First-principles data

Q: What does PBEsol give for Al2Co (Fm-3m)?
A: The atomic volume is 15 Å³ per atom.

Task: estimate the r²SCAN result for Ti3GeN (Cmcm) (spin-orbit: if heavy).
Answer: phonon contribution to the resistivity at T = 300 K along the best-conducting axis 16.25 μΩ-cm, ratio of the largest to the smallest principal resistivity 4.32, phonon contribution to the resistivity at 77 K from Ziman's formula with the r2SCAN functional and any spin-orbit coupling (SOC) correction 2.61 μΩ-cm, d ln ρe-ph/dT at T = 300 K (r2SCAN, SOC-corrected where applicable) 0.415 % per K, r2SCAN Drude scattering time τ of electrons at 300 K, including any SOC correction 15.0 fs and ωp (r2SCAN + SOC correction, if any) 3.26 eV

Q: What does PBEsol give for In8PbO8 (Fm-3m)?
A: The enthalpy of formation is -1.1 eV per atom.

Task: estimate the r2SCAN+rVV10 result for a chalcopyrite AgTlTe2(1 0 0) slab.
Answer: surface energy γ 0.3 J/m^2

Q: What does r²SCAN give for W6ZrLi8N12 (C2/m) (temperature: 300)?
A: The lattice thermal conductivity along the most conductive direction at 300 K (BTE, r2SCAN) is 47.37 W/(m·K), the average LTC at 300 K excluding isotope scattering, from r2SCAN Boltzmann transport calculations is 34.04 W/(m·K), the four-phonon scattering fraction for heat-carrying modes at 300 K from the Boltzmann transport equation with r2SCAN is 3.1 %, the phonon mean free path at 50% cumulative lattice thermal conductivity at 300 K (BTE, r2SCAN) is 83.8 nm, the κ_lat along the a axis at 300 K from the phonon Boltzmann equation in r2SCAN is 47.36 W/(m·K) and the lattice contribution to the thermal conductivity along b at 300 K (Boltzmann transport, r2SCAN meta-GGA) is 44.14 W/(m·K).

Q: What does r2SCAN+rVV10 give for a NOPF6(1 0 0) slab (Cm)?
A: The surface energy γ is 0.2 J/m^2.

Q: What does r²SCAN give for Ti2YLaO5S2 (I4mm)?
A: The enthalpy of formation is -3.2 eV per atom.

Task: estimate the r²SCAN result for the (110) surface of MgCuSb (I-4c2).
Answer: surface energy γ 0.6 J/m^2

Task: estimate the r²SCAN result for NiMnAs (F-43m).
Answer: atomic volume 15 Å³ per atom

Q: What does r2SCAN+rVV10 give for RbGeH3 (R3m)?
A: The atomic volume is 17 Å³ per atom.

Task: estimate the r²SCAN result for the (311) surface of WMo2Re (Fm-3m).
Answer: vacuum work function 4.1 eV

Task: estimate the HSE06+D3 result for W15Te6Se10S14 (P-6).
Answer: atomic volume 19 Å³ per atom

Task: estimate the r2SCAN+rVV10 result for KBeAlAs2 (I-4m2).
Answer: calculated VBM–CBM gap 1.6 eV

Task: estimate the r2SCAN+U result for a CrAlO3(0001) slab (R3c) (remark: may be polar).
Answer: surface energy γ 1.9 J/m^2

Q: What does PBEsol give for Tm4S3 (R-3m)?
A: The atomic volume is 21 Å³ per atom.

Task: estimate the Boltzmann equation in r2SCAN result for Ga2ZnSiN4 (Pmn21) (temperature: 300).
Answer: r2SCAN BTE lattice thermal conductivity at 300 K, averaged over x, y and z 71.15 W/(m·K), smallest principal value of the lattice thermal conductivity tensor at 300 K calculated with the r²SCAN functional 67.0 W/(m·K), κL,max/κL,min at 300 K (r2SCAN, BTE) 1.11, ⟨Γ/ω⟩ (phonon BTE, r2SCAN, 300 K) 0.52 % and relative coherence contribution to the lattice thermal conductivity at 300 K (BTE, r2SCAN) 0.23 %

Task: estimate the r²SCAN result for Bi2Al9CaSb7Te (R3m).
Answer: calculated VBM–CBM gap 1.1 eV

Task: estimate the OFR2 result for IrCo3 (P63/mmc).
Answer: enthalpy of formation 0.0 eV per atom

Task: estimate the HSEsol result for In4MgSe7 (C2) (remark: without LO-TO splitting).
Answer: top zone-centre optical mode 292 cm-1

Task: estimate the r2SCAN+rVV10 result for LaTlSe2 (R-3m).
Answer: enthalpy of formation -1.6 eV per atom

Q: What does r2SCAN, from the optical spectrum give for GaZnLa2N2 (P4mm)?
A: The intraband plasma frequency is 4.87 eV.

Q: What does r2SCAN+U give for ZnNi17O24Se2 (R-3m) (remark: the magnetic order is undecided)?
A: The magnetic moment is 0.1 μB/atom.

Task: estimate the r²SCAN result for NaSrCl4 (I41/amd).
Answer: magnetic moment 0.0 μB/atom

Q: What does r2SCAN+rVV10 give for SnZn2Cs4GeTe8 (Cc)?
A: The enthalpy of formation is -0.8 eV per atom.